Task: estimate the r2SCAN result for an In atom (neighbours O at 2.08, 2.12, 2.25 and 2.32 Å; nearest metal Ga at 2.95 Å; 1.89 Å from the defect) with the most spin in its sphere at an O vacancy (charge +1; the missing O was bonded to 1 In and 2 Zn; nearest metals In at 1.9 Å, Zn at 2.4 Å, Zn at 2.7 Å, Ga at 3.2 Å and Ga at 3.4 Å) in a-InGaZnO4 (low density, 4.75 g/cc) (remark: a learned potential made the glass; this form is never the stable one in HSE06).
Answer: s contribution to the local spin moment in the PAW sphere 0.146 electrons, α minus β p-electron population in the atom's PAW sphere 0.082 electrons and d component of the site-projected spin magnetisation (PAW sphere) 0.004 electrons

Q: What does HSE06 on r2SCAN geometries give for an O atom (neighbours Ga at 1.85 Å (which has 3 O), Ga at 1.85 Å (4 O), Zn at 2.02 Å (4 O); 5.17 Å from the defect) at an O vacancy holding one H (charge 0; as H on metal; the missing O was bonded to 2 Ga and 2 Zn; nearest metals Ga at 1.8 Å, Zn at 2.6 Å, Zn at 2.8 Å, Zn at 3.3 Å and Ga at 3.4 Å) in amorphous oxide of Ga and Zn in the atomic ratio 1:2 (remark: a learned potential made the glass; this form is never the stable one in HSE06)?
A: The s contribution to the local spin moment in the PAW sphere is 0.004 electrons and the α minus β p-electron population in the atom's PAW sphere is 0.055 electrons.

Task: estimate the LAK on r2SCAN geometries result for an H atom (neighbours Ga at 1.70 Å (which has 3 O), Ga at 1.73 Å (3 O); nearest O at 2.66 and 2.69 Å) at an O vacancy holding one H (charge 0; as H on metal; the missing O was bonded to 2 Ga and 1 Zn; nearest metals Ga at 1.8 Å, Ga at 2.0 Å, Zn at 2.4 Å, Ga at 3.6 Å and Ga at 3.7 Å) in amorphous oxide of Ga and Zn in the atomic ratio 1:1 (remark: a learned potential made the glass; this form is never the stable one in HSE06).
Answer: s contribution to the local spin moment in the PAW sphere 0.018 electrons

Q: What does HSE06 on r2SCAN geometries give for a Ga atom (neighbours O at 1.86, 1.87 and 1.91 Å; H at 2.18 Å; nearest metal Ga at 3.07 Å; 1.7 Å from the defect) with the most spin in its sphere at an O vacancy holding one H (charge 0; as H on metal; the missing O was bonded to 3 Ga; nearest metals Ga at 1.7 Å, Ga at 1.8 Å, Ga at 2.0 Å, Ga at 3.2 Å and Ga at 3.5 Å) in amorphous oxide of Ga and Zn in the atomic ratio 5:1 (remark: a learned potential made the glass; this form is never the stable one in HSE06)?
A: The s contribution to the local spin moment in the PAW sphere is 0.122 electrons, the α minus β p-electron population in the atom's PAW sphere is 0.090 electrons and the d component of the site-projected spin magnetisation (PAW sphere) is 0.009 electrons.

Task: estimate the HSE06 on r2SCAN geometries result for an H atom (neighbours Zn at 1.67 Å (which has 3 O), In at 2.32 Å (5 O); nearest O at 2.72 and 2.74 Å) at an O vacancy holding one H (charge 0; as H on metal; the missing O was bonded to 1 In, 2 Ga and 1 Zn; nearest metals Ga at 1.7 Å, Ga at 1.9 Å, Zn at 1.9 Å, In at 2.6 Å and Ga at 3.2 Å) in amorphous mixed oxide of indium, gallium and zinc in the atomic proportions 1:3:6 (remark: a learned potential made the glass; this form is never the stable one in HSE06).
Answer: s contribution to the local spin moment in the PAW sphere 0.056 electrons

Q: What does HSE06 on r2SCAN geometries give for an O atom (neighbours Ga at 1.87 Å (which has 3 O), Ga at 1.95 Å (5 O), Ga at 1.95 Å (4 O); 1.91 Å from the defect) at an O vacancy holding one H (charge 0; as H on metal; the missing O was bonded to 3 Ga; nearest metals Ga at 1.2 Å, Ga at 1.8 Å, Ga at 2.5 Å, Ga at 3.1 Å and Ga at 3.2 Å) in amorphous Ga2O3 (remark: a learned potential made the glass; this form is never the stable one in HSE06)?
A: The s contribution to the local spin moment in the PAW sphere is 0.004 electrons and the α minus β p-electron population in the atom's PAW sphere is 0.073 electrons.

Task: estimate the HSE06 on r2SCAN geometries result for an In atom (neighbours O at 2.11, 2.14, 2.30, 2.35, 2.39 and 2.56 Å; nearest metal Ga at 3.03 Å; 2.07 Å from the defect) at an O vacancy (charge +1; the missing O was bonded to 2 In and 1 Ga; nearest metals Ga at 1.7 Å, In at 2.0 Å, In at 2.1 Å, In at 3.1 Å and Ga at 3.2 Å) in amorphous mixed oxide of indium, gallium and zinc in the atomic proportions 4:2:3 (remark: a learned potential made the glass; this form is never the stable one in HSE06).
Answer: s contribution to the local spin moment in the PAW sphere 0.040 electrons, α minus β p-electron population in the atom's PAW sphere 0.036 electrons and d component of the site-projected spin magnetisation (PAW sphere) 0.009 electrons

Q: What does LAK on r2SCAN geometries give for an O atom (neighbours Ga at 1.84 Å (which has 4 O), Ga at 1.87 Å (4 O), In at 2.16 Å (5 O); 2.34 Å from the defect) at interstitial H (charge 0; as H on metal; nearest metals Ga at 1.9 Å, Ga at 2.5 Å, In at 2.7 Å, Ga at 2.7 Å and In at 2.7 Å) in amorphous oxide of In and Ga in the atomic ratio 1:1 (remark: a learned potential made the glass; this form is never the stable one in HSE06)?
A: The s contribution to the local spin moment in the PAW sphere is 0.004 electrons and the α minus β p-electron population in the atom's PAW sphere is 0.057 electrons.